First-principles data

Q: What does rVV10 give for ZrTiSnS6 (R3) (remark: doubtful: the gap is so narrow that the bands may be inverted)?
A: The hole effective mass (harmonic mean over directions) is 0.813 m0.

Q: What does r2SCAN+D3(BJ)-ATM give for a two-dimensional crystal of YBr3 (R-3) (4L)?
A: The hole effective mass (harmonic mean over directions) is 5.876 m0.

Task: estimate the BLYP+D3 result for BaSeAsPO8 (Cm) (remark: doubtful).
Answer: hole effective mass (harmonic mean over directions) 3.400 m0

Task: estimate the mBEEF result for Ba2SrMg3O6 (C2) (remark: doubtful).
Answer: hole effective mass (harmonic mean over directions) 3.508 m0

Q: What does r2SCAN+rVV10 give for Tl2MnCl2Br4 (I4/mmm) (remark: doubtful)?
A: The hole effective mass (harmonic mean over directions) is 1.149 m0.

Q: What does rVV10 give for a two-dimensional crystal of TiGeTe6 (C2/m) (1-layer slab)?
A: The hole effective mass (harmonic mean over directions) is 0.131 m0.

Task: estimate the r²SCAN result for Sn2SiN4 (Imma).
Answer: hole effective mass (harmonic mean over directions) 0.941 m0 and ΔE_mix vs. Fd-3m Si3N4 and Fd-3m Sn3N4 138.7 meV/atom

Task: estimate the LDA+U result for a sheet of Li2UBr6 (P-31c) (2 layers) (remark: not the ground state; doubtful).
Answer: hole effective mass (harmonic mean over directions) 2.486 m0

Task: estimate the GGA-PBEsol result for ZrW2O8 (C2/m) (remark: doubtful).
Answer: hole effective mass (harmonic mean over directions) 3.410 m0

Task: estimate the r²SCAN result for Ca2Sb2O2Se3 (C2/m).
Answer: hole effective mass (harmonic mean over directions) 0.255 m0 and median energy of optical transitions 2.812 eV

Q: What does r²SCAN give for InAlSe3 (Cc) (remark: doubtful)?
A: The hole effective mass (harmonic mean over directions) is 0.512 m0.

Q: What does r²SCAN give for KBaHgSb (F-43m)?
A: The hole effective mass (harmonic mean over directions) is 0.417 m0.

Task: estimate the HSE result for Rb2TeBr4I2 (I4/m).
Answer: hole effective mass (harmonic mean over directions) 1.184 m0

Task: estimate the optB88-vdW result for Ge2N2S (Cmc21) (remark: doubtful).
Answer: hole effective mass (harmonic mean over directions) 0.954 m0

Task: estimate the r²SCAN result for La2OS2 (Cmc21).
Answer: hole effective mass (harmonic mean over directions) 1.377 m0

Task: estimate the r²SCAN result for Cd2Zn3S2Te3 (R3m).
Answer: hole effective mass (harmonic mean over directions) 0.295 m0

Task: estimate the r²SCAN result for Al3GaP4S12Se4 (P1).
Answer: hole effective mass (harmonic mean over directions) 0.951 m0 and ΔE_mix vs. P1 AlPS3Se and P1 GaPS3Se 0.008 meV/atom

Task: estimate the LDA+U result for ScIn3Cr2O12 (Amm2) (remark: doubtful).
Answer: hole effective mass (harmonic mean over directions) 1.744 m0

Q: What does r²SCAN give for Pb6S2SeTe3 (C2/m) (remark: doubtful)?
A: The hole effective mass (harmonic mean over directions) is 0.135 m0.

Task: estimate the LAK result for Cu3ScIn2O6 (C2/m) (remark: doubtful).
Answer: hole effective mass (harmonic mean over directions) 4.466 m0

Task: estimate the WC result for ordered Ga0.4Al0.6N (Imm2).
Answer: hole effective mass (harmonic mean over directions) 0.887 m0

Task: estimate the r²SCAN result for Y4Sc3GaC4O4 (Pm) (remark: doubtful).
Answer: hole effective mass (harmonic mean over directions) 1.102 m0

Task: estimate the HSE result for FrCrSe2 (R3m).
Answer: hole effective mass (harmonic mean over directions) 0.505 m0 and largest local spin magnetic moment μ_spin 3.255 μ_B

Q: What does TPSS give for GeC7 (Cm)?
A: The hole effective mass (harmonic mean over directions) is 0.552 m0 and the alloy formation energy referenced to the P63/mmc phases of germanium and carbon is 678.5 meV/atom.

Task: estimate the r²SCAN result for Mg5ZnGe3O12 (P1) (remark: doubtful).
Answer: hole effective mass (harmonic mean over directions) 5.615 m0

Q: What does N12 give for MgAgInSe3 (Cm) (remark: doubtful)?
A: The hole effective mass (harmonic mean over directions) is 0.859 m0.

Q: What does HSE06+D3(BJ) give for Ca2HFBrCl (I212121)?
A: The hole effective mass (harmonic mean over directions) is 1.049 m0, the Hill-averaged shear modulus GH is 24.51 GPa, the polycrystalline Young's modulus (Hill) is 61.29 GPa, the maximum phonon frequency at Γ (simulation cell) is 1023 cm^-1, the ΔE_mix vs. P-4m2 Ca2HFBr2 and P-4m2 Ca2HFCl2 is 9.973 meV/atom and the isotropic Poisson ratio (VRH) is 0.250.

Q: What does r2SCAN+D4 give for Mg2Al2Se3Te2 (P-3m1)?
A: The hole effective mass (harmonic mean over directions) is 0.711 m0.

Q: What does GGA-PBEsol give for CsVCl6 (F-43m) (remark: doubtful)?
A: The hole effective mass (harmonic mean over directions) is 2.136 m0.

Task: estimate the r²SCAN result for MgCd3S2Te2 (Cm) (remark: doubtful).
Answer: hole effective mass (harmonic mean over directions) 0.335 m0

Task: estimate the r²SCAN result for CaSn2S3 (I4/mmm).
Answer: hole effective mass (harmonic mean over directions) 0.087 m0

Q: What does revTPSS give for a two-dimensional crystal of InSbSSe2 (P3m1) (2L)?
A: The hole effective mass (harmonic mean over directions) is 0.422 m0.